Ca3LaRh8 (R3m) was studied in r²SCAN, where its width of the energy range where the principal components of Re ε differ in sign equals 0.00 eV and its average interband contribution to Im(ε) in the 800–2500 nm range equals 51.
Within r²SCAN, Sc6P2OS3 (C2/m) is found to have a width of the energy range where the principal components of Re ε differ in sign of 0.00 eV and an average interband contribution to Im(ε) in the 800–2500 nm range of 21.
La2NiAg2 (C2/m) was studied in r²SCAN, where its width of the energy range where the principal components of Re ε differ in sign equals 0.00 eV and its average interband contribution to Im(ε) in the 800–2500 nm range equals 39.
Pd12SiBi3 (P4/mmm) was studied in r²SCAN, where its width of the energy range where the principal components of Re ε differ in sign equals 0.00 eV and its average interband contribution to Im(ε) in the 800–2500 nm range equals 31.
Within r²SCAN, NbVNi (Amm2) is found to have a width of the energy range where the principal components of Re ε differ in sign of 0.00 eV and an average interband contribution to Im(ε) in the 800–2500 nm range of 66.
ordered AuIn0.5Al0.5 (R-3m) was studied in r²SCAN, where its width of the energy range where the principal components of Re ε differ in sign equals 0.00 eV and its average interband contribution to Im(ε) in the 800–2500 nm range equals 48.
Within r²SCAN, FeNi2ZnC (P4/mmm) is found to have a width of the energy range where the principal components of Re ε differ in sign of 0.00 eV and an average interband contribution to Im(ε) in the 800–2500 nm range of 35.
Within r²SCAN, SrPd4In2 (I4/mcm) is found to have a width of the energy range where the principal components of Re ε differ in sign of 0.00 eV and an average interband contribution to Im(ε) in the 800–2500 nm range of 26.